Simulation summary

[HSE06 (relaxed in HSE06)] a-InGaZnO (In:Ga:Zn = 4:2:3) with one O atom replaced by Cl, O site originally coordinated by two Ga at 1.89 and 1.92 Å and two In at 2.29 and 2.30 Å (remark: a learned potential made the glass; not checked against measurements; one site in one model; includes a lasting rearrangement of the glass): transition level ε(-1/+1) measured down from the CBM = -1.09 eV